Calculated properties

Br-for-S substitution in a freestanding 1T-phase ZrS2 monolayer / r²SCAN+rVV10 (remark: a shallow level, mostly set by the cell's size; depends on the cell's size; such values missed their lab check) / transition level above valence band (+1/0): 1.33 eV / transition level below conduction band (+1/0): 0.21 eV / transition level relative to the vacuum level (+1/0): -5.47 eV
reaction AlH(CH3)2* + RuF5* → AlH(CH3)2F* + RuF4* on the Al-terminated RuAl(100) surface / rev-vdW-DF2 (remark: this method puts whole depositions too far uphill) / reaction energy (each species adsorbed separately): -2.11 eV
orthorhombic RhSi [Pnma, #62], boron interstitial migration, B2H6/H2 atmosphere with 1 bar of each gas, along the fastest direction [100], extrapolated from the dilute regime assuming no compound forms / r²SCAN + harmonic transition-state theory (remark: not checked against measurements) / log10 of the permeability in atoms/(m s) (100 °C): -2.4 / log10 of the permeability in atoms/(m s) (400 °C): 11.0
amorphous 1:3:2 indium-gallium-zinc oxide, O atom (bonded to 1 In and 2 Ga at 1.82 to 2.15 Å), quenched sample no. 7, free of defects / HSE06 on r²SCAN geometries (remark: such values missed their lab check; a learned potential made the glass) / quadrupole coupling C_Q of ¹⁷O: 5.90 MHz
bare (110)-oriented tungsten surface, C atom (bonded to 3 H and Si; one of 3 alike) of intact adsorbed SiMe3Cl, areal coverage of 0.88 per square nanometer / r²SCAN on r²SCAN+rVV10 geometries (remark: at best metastable, as a reacted form is lower) / Bader charge of C (ground state): -0.73 e / Bader charge of C (with the core hole, counting its charge): -1.46 e / adsorbate's gain of Bader electrons with the core hole (which overstates the charge transfer): 0.34 / range of the initial-state C 1s shifts over the like atoms (highest less lowest): 0.15 eV
C2H6 adsorbed on TiN(111), with a full layer of NH in the places of the next N, coverage 1.08 per nm², intact / r²SCAN+rVV10 (remark: an idealized termination) / shortest nonbonded distance from adsorbate H to surface H: 2.18 Å / largest change in C-H bond length on adsorption: 0.002 Å / largest change in C-C bond length on adsorption: 0.001 Å
Mo (110), bare, reaction MoCp2H2 → MoH(C5H5)2* + H* (MoCp2H2 = bis(cyclopentadienyl)dihydridomolybdenum) at a full inhibitor layer of bis(dimethylamino)dimethylsilane (bound by SiMe2(NMe2)2 → SiC6H17N2* + ½ H2; 2.0 per nm²), less one molecule per cell,, supercell area of 1.54 nm² / optB88-vdW//r²SCAN+rVV10 (remark: not checked against measurements) / transition-state energy (relative to the separated reactants): -1.73 eV / activation barrier (from the adsorbed state): 0.31 eV / shift of the transition-state energy by the inhibitor (inhibited less uninhibited surface, each at its best site): 1.02 eV / reaction energy (from the separated reactants to the adsorbed products): -2.45 eV
Ag + Lu system (two neutral atoms in free space), lowest electronic state found, classical scattering, repulsive part of the potential, vs. center-of-mass energy / scalar-relativistic Hartree-Fock (remark: not checked against measurements) / momentum-transfer cross section (at 100 eV): 5.05 Å² / momentum-transfer cross section (at 300 eV): 3.28 Å² / momentum-transfer cross section (at 1000 eV): 1.93 Å² / momentum-transfer cross section (at 3000 eV): 1.10 Å²
Hf0.5Zr0.5O2 in the polar orthorhombic Pca2_1 structure with Y replacing 6.25% and Sc replacing 6.25% of the cations, charge-balanced by vacancies on 3.12% of the O sites, stress-free, one Hf14Zr14Y2Sc2O62 SQS, homogeneous ferroelectric reversal, oxygen shifting across the cation planes via the Pbcm phase / r²SCAN+rVV10 (remark: not checked against measurements; the polar phase is strongly distorted) / switching barrier: 176.1 meV per formula unit / energy of the reversed state relative to the start, with the dopants left in place: 22.3 meV per formula unit / spontaneous polarization (half the charge switched along c): 77.3 μC/cm²
Cu(100) with 1.0 Cl/nm² on the terrace, etch step *CuCl + *Cl → CuCl2(g) (the Cu is an adatom, and takes Cl from the terrace), cell area 1.01 nm² / rev-vdW-DF2//r²SCAN+rVV10 (remark: not checked against measurements; its electronic state is in doubt; the open-shell product is less sure) / reaction energy (to the separated products): 3.22 eV / desorption energy of the gaseous product: 3.25 eV
Ta3N5 [Cmcm], Hf on Ta's site, on the 4c site with 6 N neighbours at a mean 2.08 Å / HSE06 (remark: spin-orbit coupling matters here, and is left out; less sure for a partly filled d or f shell) / transition level above valence band (+3/-1): 0.76 eV / transition level below conduction band (+3/-1): 1.51 eV
hydrogen interstitial close to the amorphous Al2O3/amorphous InGaZn4O7 interface, site in a-Al2O3 at 3.9 Å from interface no. 1, bound to 1 O in the +1 state and to 2 Al in the -1 state / TASK (remark: one site in one model; shallow levels aren't counted) / stable charge across the gap of amorphous InGaZn4O7: 1 e
gas-phase dissociative electron attachment e⁻ + ZrCl(OEt) → Zr(OEt) + Cl⁻ / ωB97M-V//ωB97X-D3(BJ) (remark: not checked against measurements; a ground state's spin is unsure) / thermochemical threshold energy at 0 K: 1.50 eV
reaction Al(CH3)2ClF* + TiF3* → Ti(CH3)F3* + Al(CH3)ClF* on the Al-terminated Al3Ti(110) surface / harmonic transition-state theory on RPBE//rev-vdW-DF2 / log10 of the backward rate constant in s⁻¹ (300 °C, per site at unit coverages): -1.8
amorphous Al2O3 with 7.2 F per nm², reaction AlCl3* → Al vacancy + AlCl3(g) at a top Al atom (originally bonded to 2 O and 2 F), 1.11 nm² cell / r²SCAN+rVV10 (remark: not checked against measurements; a state may be metastable; one patch of a glass that a learned potential made; the surface is metastable, as it has a lower form) / desorption energy of the etch product: 2.13 eV
an interstitial O2 molecule in amorphous InGaZnO4 (cooled at 3 K/ps), at a site beside a void where it rests at charge 0 as a triplet O2 molecule, with O bonded to Zn at 2.43 Å, and O bonded to no metal, Fermi level at the conduction band minimum, against O2 gas / HSE06 (relaxed in HSE06) (remark: a learned potential made the glass; not checked against measurements, and a related check on crystals missed; without dispersion; one site in one model) / formation energy (charge -1): 0.34 eV / formation energy (charge -2): -0.27 eV
La_Zr–V_O pair at the 180° domain wall lying in the (010) plane of the polar o-phase (Pca2₁) of ZrO2, wall: locally Pbca with tetragonal pattern reversed and polar layers in register, charge: +1, defect positions: (0, 0, 0) and (-0.25, -0.25, -0.25) in nonpolar parent cell, site: O (CN 3), wall area per complex: 54 Å² / r²SCAN on r²SCAN+rVV10 geometries (remark: not checked against measurements; the defect changes its form as the wall passes; uncorrected for its images' field, which can attract the wall) / size of its energy difference between the two domains: 1.242 eV
CH3CHNCH3 adsorbed on NiAl(110) exposing both Al and Ni atoms / optB88-vdW//rev-vdW-DF2 (remark: the same calculation in rev-vdW-DF2 missed its lab check) / adsorption energy (negative if bound): -1.04 eV / formation energy (against CH4(g), NH3(g) and H2(g)): 2.37 eV
amorphous 2:1:2 indium-gallium-zinc oxide, Zn atom (neighbours O at 1.89, 2.00, 2.01 and 2.13 Å; nearest metal Zn at 2.99 Å; 3.56 Å from the defect) at interstitial H (charge +1; as a hydroxyl; nearest metals Ga at 2.3 Å, Zn at 2.5 Å, In at 2.5 Å, Ga at 2.6 Å and Zn at 2.9 Å) / HSE06 on r²SCAN geometries (remark: such values missed their lab check; a learned potential made the glass) / quadrupole coupling C_Q of ⁶⁷Zn: 27.1 MHz / field-gradient asymmetry η: 0.37
Nb(110) with 0.8 F per nm² on its terrace, etch step *NbO + *F → NbOF(g) (the Nb is an adatom, and takes F from the terrace), 1.23 nm² cell / rev-vdW-DF2//r²SCAN+rVV10 (remark: not checked against measurements; its electronic state is in doubt) / activation barrier: 0.74 eV / reverse barrier (from the adsorbed products): 0.59 eV
initially clean Si(100)-p(2×2) with buckled dimers after adsorption of 13.5 H atoms per nm², removal of one surface atom as SiH3(g), cell area 1.18 nm² / rev-vdW-DF2//r²SCAN+rVV10 (remark: not checked against measurements; a rebuilt layer, which a real surface needn't reach; an upper bound) / removal energy (at the easiest site found, with any ligands taken from the surface): 3.07 eV
α-quartz SiO2 [P3221], Re on Si's site, in its lowest form at each charge / r2SCAN (remark: the supercell may bias an open shell's anisotropy; not checked against measurements) / slope of the formation energy with tensile biaxial strain in the (001) plane (charge 0): -17 meV/% / slope of the formation energy with tensile strain under uniaxial stress along [100] (charge 0, minimum over orientations): -25 meV/% / slope of the formation energy with tensile strain under uniaxial stress along [100] (charge 0, maximum over orientations): 4 meV/%
Ga2O3 (amorphous), O atom (neighbours Ga at 1.77 Å (which has 4 O), Ga at 1.89 Å (5 O), Ga at 1.96 Å (3 O); 3.34 Å from the defect) at an O vacancy holding one H (charge -1; as H on metal; the missing O was bonded to 3 Ga; nearest metals Ga at 1.7 Å, Ga at 1.9 Å, Ga at 2.3 Å, Ga at 3.4 Å and Ga at 3.6 Å) / HSE06 on r²SCAN geometries (remark: such values missed their lab check; a learned potential made the glass; metals trap two of the electrons, and in HSE06 such forms are almost never as stable as charge +1) / quadrupole coupling C_Q of ¹⁷O: 4.89 MHz / field-gradient asymmetry η: 0.50
Pca2₁ ZrO2 with 12.5% Nb on cation sites and 6.25% N on anion sites, zero pressure, one Zr28Nb4O60N4 SQS / HSE06 (remark: not checked against measurements) / lattice constant a: 5.258 Å / lattice constant b: 5.033 Å / lattice constant c: 5.071 Å
CH3NH* → CH3* + NH* on Si-terminated tetragonal MoSi2(112) / rev-vdW-DF2 (remark: not checked against measurements) / reaction energy (each species adsorbed separately): -0.83 eV
the reaction Mo((CH3)3CNH)((CH3)3CN)(NH)* + H* → Mo((CH3)3CN)(NH)* + (CH3)3CNH2* on Mo/N-terminated β-Mo2N(001) / rev-vdW-DF2 / Mo-N distance in the transition state (breaking bond): 2.23 Å / N-H distance in the transition state (forming bond): 1.39 Å / magnitude of the transition state's imaginary frequency (rigid slab): 1251 cm-1 / net Bader charge on the adsorbate in the transition state: -0.82 e / zero-point correction to the forward barrier: 0.01 eV
antipolar Pbca phase of Hf0.5Zr0.5O2 with Gd and Ta substituted on 3.12% and 3.12% of the cation sites, respectively, zero pressure, one Hf15Zr15GdTaO64 SQS / r²SCAN+rVV10 / volume per cation site: 33.38 Å³
Ar + Cr system (two neutral atoms in free space), lowest electronic state found, relative to the separated-atom limit / scalar-relativistic ωB97M-V (remark: not checked against measurements) / interaction energy (0.5 Å apart): 879.5 eV / interaction energy (0.6 Å apart): 518.8 eV / interaction energy (0.7 Å apart): 308.7 eV / interaction energy (0.8 Å apart): 182.5 eV / interaction energy (0.9 Å apart): 114.7 eV / interaction energy (1 Å apart): 76.98 eV
single Rh adatom at an Ru-substituted B-type step of Rh(111), with every second edge atom replaced by Ru / r²SCAN+rVV10 (remark: this method missed its lab check on barriers; the slab's magnetism may be an artefact; the added element's arrangement is assumed) / hopping barrier on the upper terrace: 0.174 eV / barrier for descending the step by exchange, from its upper edge: 0.143 eV / Ehrlich-Schwoebel barrier by exchange (descent saddle less terrace saddle): -0.091 eV
an isolated pair of neutral Co and Ag atoms, lowest electronic state found, head-on collision, by centre-of-mass energy / scalar-relativistic ωB97M-V (remark: not checked against measurements) / distance of closest approach (at 1 eV): 1.916 Å / distance of closest approach (at 3 eV): 1.793 Å / distance of closest approach (at 10 eV): 1.584 Å / distance of closest approach (at 30 eV): 1.341 Å / distance of closest approach (at 100 eV): 1.065 Å / distance of closest approach (at 300 eV): 0.825 Å
Ag(111) with 3.5 Br/nm² on the terrace, etch step *AgBr + *Br → AgBr2(g) (the Ag is an adatom, and takes Br from the terrace), cell area 1.15 nm² / rev-vdW-DF2//r²SCAN+rVV10 (remark: not checked against measurements; another form of the site takes a further ligand with no barrier; its electronic state is in doubt; the open-shell product is less sure) / reaction energy (to the separated products): 2.89 eV
aqueous conversion of [Zn(NO3)(H2O)5]⁺ (octahedral, singlet, ligand bound by 1 O) to [Zn(NO3)(H2O)4]⁺ (octahedral, singlet, ligand bound by 2 O), balanced by liquid water; ligand, in any protonation state: nitrate / r²SCAN-D4/SMD//B3LYP-D4 with no outer waters (remark: not checked against measurements) / standard Gibbs energy change at 25 °C: -2.1 kJ/mol